Compound  Symmetry  Case  Functional  net magnetization [Bohr magnetons per atom]  expt.
hexagonal Fe1 Pb1  #191  spins 120° order  WC  0.00  -
A15 Fe  Pm-3n  -  rSCAN  2.68  Fe (Im-3m): saturation moment per atom = 2.22 μB (bulk)
monoclinic Ni1 Pt1 Rh4  #6  -  PBEsol  0.30  -
tetragonal Co1 Rh6 Ta1  #123  -  r2SCAN  0.42  -